Computed values

molybdenite (molybdenum disulfide) (P6₃/mmc, no. 194), H–Nb defect pair (Hᵢ–Nb_Mo), 2H polytype, at the measured lattice, charge 0, atom: S with 1 H at 1.36 Å, 2 Mo at 2.38 Å and 1 Nb at 2.42 Å, 1.4 Å from the defect by r2SCAN ΔSCF (remark: such values missed their lab check, which had only other elements) => S 2p core-level shift (CLS) referenced to the ideal bulk crystal 1.54 eV, S 2p initial-state CLS vs. defect-free bulk 1.22 eV, final-state term of the S 2p CLS (referenced to the defect-free bulk) 0.32 eV
Ir_6/α-Al₂O₃(0001) (fluorinated surface, 15.3 bridging F nm⁻²), energetically preferred 3D or upright adsorption geometry by r2SCAN+rVV10 => d_min(Ir-Ir) in the cluster 2.30 angstrom, distance to the nearest surface F atom 2.53 angstrom, net atomic charge summed over the cluster, Bader method 0.06 e, μ_spin(cluster), Hirshfeld 5.8 μB, adhesion energy relative to the free cluster frozen in its supported geometry (positive = bound) 0.62 eV